DFT results

Crystal, Space group, Functional, Mean H–neighbor distance (3 nearest neighbors) [Å], Mean F–neighbor distance (3 nearest neighbors) [Å]
La3HF2Cl6, Cm, r2SCAN+D3(BJ), 2.346, 2.405
La4Te2Se2HF3, Cm, HSE06, 2.431, 2.442